Q: What does DD-r2SCAN give for V<sub>Zr</sub> in monoclinic ZrO<sub>2</sub> (space group P2<sub>1</sub>/c) (M<sub>tot</sub> = 0 μ_B at q = -2, M<sub>tot</sub> = 1 μ_B at q = -3, metastable state at q = -2) (remark: one charge is never the lowest (negative U); a lower electronic state was found; such values missed their lab check)?
A: The lattice relaxation energy in charge state -2, starting from the relaxed structure of charge state -3 is 2.51 eV and the lattice relaxation energy in charge state -3, starting from the relaxed structure of charge state -2 is 4.35 eV.

Task: estimate the HISS result for a vacancy of P in zinc-blende InP (space group F-43m) (net spin 1 μB at charge +2 and 0 μB at charge +1) (remark: one charge is never the lowest (negative U); such values missed their lab check).
Answer: lattice relaxation energy in charge state +1, starting from the relaxed structure of charge state +2 0.64 eV

Task: estimate the DD-r2SCAN result for a vacancy of Si in HfSiO4 (space group I41/amd) (net spin 2 μB at charge -2 and 1 μB at charge -3) (remark: one charge is never the lowest (negative U); the spin is unsure; such values missed their lab check).
Answer: lattice relaxation energy in charge state -2, starting from the relaxed structure of charge state -3 1.69 eV, Huang–Rhys factor in charge state -2, starting from the geometry of charge state -3 60, effective vibrational energy ħΩ of the charge -2 state along the -2/-3 configuration coordinate 24 meV, lattice relaxation energy in charge state -3, starting from the relaxed structure of charge state -2 1.71 eV, Huang–Rhys factor in charge state -3, starting from the geometry of charge state -2 61 and effective vibrational energy ħΩ of the charge -3 state along the -2/-3 configuration coordinate 24 meV

Task: estimate the DD-r2SCAN result for V<sub>Ga</sub> in zinc-blende GaAs (space group F-43m) (spin state with total moment 2 μB for defect charge -1 and 1 μB for defect charge -2) (remark: from an extrapolated curve; such values missed their lab check).
Answer: lattice relaxation energy in charge state -1, starting from the relaxed structure of charge state -2 0.12 eV and Huang–Rhys factor in charge state -1, starting from the geometry of charge state -2 12

Task: estimate the DD-r2SCAN result for Re on Si's site in diamond cubic Si (space group Fd-3m) (net spin 1 μB at charge 0 and 0 μB at charge -1) (remark: such values missed their lab check).
Answer: lattice relaxation energy in charge state 0, starting from the relaxed structure of charge state -1 0.05 eV, Huang–Rhys factor in charge state 0, starting from the geometry of charge state -1 1.4, effective vibrational energy ħΩ of the charge 0 state along the 0/-1 configuration coordinate 36 meV, lattice relaxation energy in charge state -1, starting from the relaxed structure of charge state 0 0.05 eV, Huang–Rhys factor in charge state -1, starting from the geometry of charge state 0 1.4 and effective vibrational energy ħΩ of the charge -1 state along the 0/-1 configuration coordinate 37 meV

Q: What does HISS give for Si on N's site in wurtzite GaN (space group P63mc) (net spin 2 μB at charge +1 and 1 μB at charge 0) (remark: one charge is never the lowest (negative U); the same atoms are lower as another defect; such values missed their lab check)?
A: The lattice relaxation energy in charge state +1, starting from the relaxed structure of charge state 0 is 0.57 eV, the Huang–Rhys factor in charge state +1, starting from the geometry of charge state 0 is 13, the effective vibrational energy ħΩ of the charge +1 state along the +1/0 configuration coordinate is 37 meV, the lattice relaxation energy in charge state 0, starting from the relaxed structure of charge state +1 is 0.63 eV, the Huang–Rhys factor in charge state 0, starting from the geometry of charge state +1 is 13 and the effective vibrational energy ħΩ of the charge 0 state along the +1/0 configuration coordinate is 41 meV.

Task: estimate the HISS result for the H<sub>i</sub>–V<sub>O</sub> pair in c-In<sub>2</sub>O<sub>3</sub> (M<sub>tot</sub> = 1 μ_B at q = +2, M<sub>tot</sub> = 0 μ_B at q = +1, metastable state at q = +2) (remark: one charge is never the lowest (negative U); the pair isn't bound at some charges; such values missed their lab check).
Answer: lattice relaxation energy in charge state +2, starting from the relaxed structure of charge state +1 2.56 eV

Task: estimate the HISS result for Re<sub>Si</sub> in quartz (SiO<sub>2</sub>) (space group P3<sub>2</sub>21) (M<sub>tot</sub> = 4 μ_B at q = -1, M<sub>tot</sub> = 3 μ_B at q = -2, metastable state at q = -2) (remark: the spin is unsure; a lower electronic state was found; such values missed their lab check).
Answer: lattice relaxation energy in charge state -1, starting from the relaxed structure of charge state -2 2.99 eV and lattice relaxation energy in charge state -2, starting from the relaxed structure of charge state -1 1.06 eV